{"compound": "orthorhombic CaMg2Se3", "space_group": "Immm", "method": "r²SCAN", "volume per atom [Å³/atom]": 22}
{"compound": "V2Ru3Pt", "space_group": "I41/amd", "method": "r²SCAN", "calculated electronic band gap [eV]": 0.0}
{"compound": "L10-ordered MnGa", "method": "r²SCAN", "number of 3d electrons per manganese atom in filled states": 5.7, "band center ε_3d − EF of occupied Mn states [eV]": -2.56, "number of 4s electrons per gallium atom in filled states": 1.1, "band center ε_4s − EF of occupied Ga states [eV]": -7.23, "number of 4p electrons per gallium atom in filled states": 2.5, "band center ε_4p − EF of occupied Ga states [eV]": -3.85}
{"compound": "monoclinic KF·4H2O", "space_group": "P2_1/c", "method": "r2SCAN+rVV10", "formation energy per atom [eV/atom]": -1.3, "experiment": "formation enthalpy = -418 kcal/mol for KF(H2O)4 (298 K)"}
{"compound": "hexagonal Ca3IrGa3Ge2", "space_group": "P-62m", "method": "r²SCAN", "rigidity modulus [GPa]": 43.9, "Young modulus [GPa]": 110, "transverse contraction ratio": 0.25, "ρ [g/cm3]": 6.15, "modulus of hydrostatic compression [GPa]": 72.5, "universal anisotropy index A^U": 0.50}
{"compound": "hexagonal Ni6ZnGe", "space_group": "P-6m2", "method": "r²SCAN", "number of 4p electrons per germanium atom in filled states": 3.2, "band center ε_4p − EF of occupied Ge states [eV]": -4.87}
{"compound": "YCu8Zn4", "space_group": "I4/mmm", "method": "r²SCAN", "L* value": 86, "CIELAB a* (+ red, − green)": 7, "CIELAB b*": 8, "chroma C*": 10}
{"compound": "rhombohedral Sc4AgAuGa2", "space_group": "R-3m", "method": "r²SCAN", "zz component of the Ag electric-field-gradient tensor in its principal axis system [×10²¹ V/m²]": -0.59, "Ag quadrupolar asymmetry parameter ηQ": 0.00, "zz component of the Ga electric-field-gradient tensor in its principal axis system [×10²¹ V/m²]": 0.28, "Ga quadrupolar asymmetry parameter ηQ": 0.00, "magnitude of e²qQ/h at the Ga site [MHz]": 1.14, "max. NQR freq. (Ga) [MHz]": 0.572}
{"compound": "monoclinic CsRbTiO3", "space_group": "C2/c", "method": "r2SCAN shifted to the HSE06 gap", "long-wavelength index of refraction": 1.82, "ε_inf": 3.32, "index of refraction at 589 nm": 1.85, "birefringence Δn at long wavelengths": 0.091, "birefringence Δn at 589 nm": 0.097, "Abbe number Vd": 35}
{"compound": "Cu2SiSe2S", "space_group": "Cmc21", "method": "r2SCAN + SOC", "Eg (r2SCAN+SOC) [eV]": 1.10}
{"compound": "tetragonal Ca4Tl3Sn", "space_group": "P4/mmm", "method": "r²SCAN", "L* value": 84, "CIELAB a* (+ red, − green)": 6, "CIELAB b*": 16, "chroma C*": 17}
{"compound": "cubic Lu3TlC", "space_group": "Pm-3m", "method": "r²SCAN", "density of states at the Fermi energy including spin-orbit interaction [per eV per atom]": 0.05}
{"compound": "monoclinic MnCu6Ga2", "space_group": "C2/m", "method": "r²SCAN", "formation energy per atom [eV/atom]": 0.0}
{"compound": "hexagonal Zr6GeP2", "space_group": "P-62m", "method": "r²SCAN", "λ_dip (reflectance) [nm]": 410, "dip reflectance [%]": 34}
{"compound": "triclinic VO2 (vanadium dioxide)", "space_group": "P1", "method": "r2SCAN+U", "formation energy per atom [eV/atom]": -2.4, "experiment": "V2O4 (monoclinic distorted rutile, P21/c): formation enthalpy = -341.2 kcal/mol (298.15 K)"}
{"compound": "BaYS2F", "space_group": "P4/mmm", "method": "r2SCAN+rVV10", "number of 5p electrons per barium atom in filled states": 6.0, "band center ε_5p − E_VBM of occupied Ba states [eV]": -12.59, "number of 4d electrons per yttrium atom in filled states": 1.6, "band center ε_4d − E_VBM of occupied Y states [eV]": -3.65, "number of 3p electrons per sulfur atom in filled states": 5.1, "band center ε_3p − E_VBM of occupied S states [eV]": -1.53}